Calculated properties

| Crystal | Space group | Case | Theory | Result |
|---|---|---|---|---|
| hexagonal Y₂Ni₁₂Sb₇ | #174 | - | DFT-r2SCAN | mass density 8.55 g/cm3; E_compound − E_competing phases 63 meV per atom; atomization energy per atom 4.24 eV atom⁻¹; DOS at EF 0.52 per eV per atom |
| monoclinic Ag₂HgSiTeS₃ | #8 | - | DFT-HSE06 | calculated smallest direct band-gap energy Eg,dir 1.33 eV |
| orthorhombic ReRu₆Ga₅ | #65 | - | DFT-r2SCAN | atomic volume 13.6 Å³ per atom |
| orthorhombic MnFeAl₁₂ | #38 | (111) slab | RPBE | N adsorption energy (RPBE) -0.87 eV |
| tetragonal PrIr₂Zn₄ | #139 | - | DFT-r2SCAN | atomic volume 16.1 Å³ per atom |
| cubic CuIn₅S₈ | #216 | - | DFT-r2SCAN | r2SCAN-calculated ε_inf 7.43 |
| Ca4ZnO5 | R-3m | - | DFT-r2SCAN | magnetization M 0.00 μB/atom |
| tetragonal TiCoPt₂ | #123 | neutral Co vacancy defect (VCo), under cobalt-rich conditions | DFT-r2SCAN | formation energy 1.41 eV |
| Ti4MoCo | Cmmm | - | DFT-r2SCAN | mass density 6.13 g/cm3; E_compound − E_competing phases 60 meV per atom; atomization energy per atom 4.95 eV atom⁻¹; DOS at EF 0.57 per eV per atom |
| hexagonal CaPd₂Au₃ | #191 | - | DFT-r2SCAN | r2SCAN adsorption energy difference (OH minus OOH) -3.225 eV |
| hexagonal ordered Sc₁.₅In₀.₅N | #194 | - | DFT-r2SCAN | K0 130 GPa |
| orthorhombic diniobium carbide (Nb₂C) | #62 | Ge in dilute solid solution | DFT-r2SCAN | enthalpy of dissolution per Ge atom 1.94 eV; enthalpy of dissolution per Ge atom at saturation 3.47 eV; change in crystal volume on incorporating a single germanium impurity 13.4 Å3 |